First-principles data

r2SCAN+D3(BJ)-ATM+SOC run on LuPtSn (space group P31m) finished: N(E) within ~0.4 eV of EF = 0.326 states/eV per atom
rMS-RPBEl run on hexagonal Mo1 Ru2 (space group #194), (0001) slab, 13.0 Å thick film finished: N(E) within ~0.2 eV of EF = 0.982 states/eV per atom
MS-PBEl run on tetragonal YB₄ (yttrium tetraboride) (space group #127), Br incorporated on the B sublattice (site 2 of 3), 3.12% Br-doped finished: N(E) within ~0.4 eV of EF = 0.154 states/eV per atom
DFT (PBEsol) run on LuCrO4 (space group I41/amd), (110) surface, 4.9 Å film finished: surface energy σ = 0.79 J m⁻²
HISS run on tetragonal Mo1 V8 (space group #139), (100) slab, 13.4 Å thick film finished: E_vac − EF = 3.53 eV
vdW-DF-cx run on cubic Al2 Ni1 Pt1 (space group #225) finished: N(E) within ~0.2 eV of EF = 0.386 states/eV per atom, ⟨vF⟩ = 7.998 10⁵ m/s
hybrid DFT (HSE06) run on trigonal Al3 As2 Ga3 N4 (space group #156), neutral missing N atom (site 4 of 4), 36-atom cell, μi = μi(pure element) (remark: doubtful: it includes the strain energy of another functional's geometry) finished: defect formation energy = 2.88 eV
DFT (r2SCAN) run on tetragonal Pt8 V1 (space group #139), (110) slab, 17.6 Å thick film finished: N(E) within ~0.2 eV of EF = 1.026 states/eV per atom
hybrid DFT (HSE06) run on cubic H6 K1 Rh1 Sr1 (space group #216), (110) slab, 5.4 Å thick film finished: surface energy σ = 0.34 J m⁻²
DFT (PBEsol) run on triclinic Ag1 O4 Ru1 (space group #2), (010) slab, 14.4 Å thick film finished: surface energy σ = 0.35 J m⁻²
DFT (PBEsol) run on tetragonal Ir1 Rh2 Zn1 (space group #139), Ni incorporated on the Ir sublattice, 1 in every 8 substituted finished: N(E) within ~0.4 eV of EF = 0.860 states/eV per atom
hybrid DFT (HSE06) run on tetragonal Al2 Ga3 N6 Sc1 (space group #115), neutral missing Al atom, 48-site supercell finished: calculated highest occupied to lowest unoccupied eigenvalue gap = 1.422 eV, total magnetic moment per cell = 1 μB, largest on-site spin moment = 0.407 μB